Computed values

Rb2MnO3 (Cmcm) was studied in r2SCAN + spin-orbit coupling, where its orbital moments (spins along b, Mn) equals -0.014 μB.

MnRhSn4 (I422) was studied in r2SCAN + spin-orbit coupling, where its orbital moments (spins along c, Mn) equals 0.024 μB, its orbital moments (spins along c, Rh) equals 0.029 μB, its orbital moments (spins along a, Mn) equals 0.021 μB and its orbital moments (spins along a, Rh) equals 0.036 μB.

Within r2SCAN + spin-orbit coupling, ScFeRh4Al2 (P4/mmm) is found to have an orbital moments (spins along c, Fe) of 0.065 μB, an orbital moments (spins along c, Rh) of 0.016 μB, an orbital moments (spins along a, Fe) of 0.052 μB and an orbital moments (spins along a, Rh) of 0.014 μB.

Mn2Pt9Zn (P4/mmm) was studied in r2SCAN + spin-orbit coupling, where its orbital moments (spins along c, Mn) equals 0.023 μB and its orbital moments (spins along a, Mn) equals 0.025 μB.

Within r2SCAN + spin-orbit coupling, La2MnPd9 (P4/mmm) is found to have an orbital moments (spins along c, Mn) of 0.016 μB and an orbital moments (spins along a, Mn) of 0.015 μB.

orthorhombic Rb2MnS2 (Ibam) was studied in r2SCAN + spin-orbit coupling, where its orbital moments (spins along a, Mn) equals 0.006 μB and its orbital moments (spins along b, Mn) equals 0.006 μB.

Within r2SCAN + spin-orbit coupling, hexagonal molybdenum tribromide (P63/mcm) is found to have an orbital moments (spins along c, Mo) of -0.012 μB and an orbital moments (spins along a, Mo) of -0.011 μB.

Within r2SCAN + spin-orbit coupling, orthorhombic CuMnAsS4 (Imma) is found to have an orbital moments (spins along b, Mn) of 0.003 μB and an orbital moments (spins along c, Mn) of 0.003 μB.

ZnVF5 (P21/c) was studied in r2SCAN + spin-orbit coupling, where its orbital moments (spins along [1 0 0.20], V) equals -0.039 μB.

Within r2SCAN + spin-orbit coupling, trigonal MnSnGeCl6 (P-31c) is found to have an orbital moments (spins along c, Mn) of 0.005 μB and an orbital moments (spins along [1 −1 0], Mn) of 0.005 μB.

trigonal Ba3MnSn2O9 (P-3m1) was studied in r2SCAN + spin-orbit coupling, where its orbital moments (spins along [0.13 0.26 1], Mn) equals -0.018 μB and its orbital moments (spins along a, Mn) equals -0.018 μB.

Within r2SCAN + spin-orbit coupling, rhombohedral Y2ScNi9 (R-3m) is found to have an orbital moments (spins along c, Y) of -0.003 μB, an orbital moments (spins along c, Sc) of -0.006 μB, an orbital moments (spins along a, Y) of -0.003 μB and an orbital moments (spins along a, Sc) of -0.005 μB.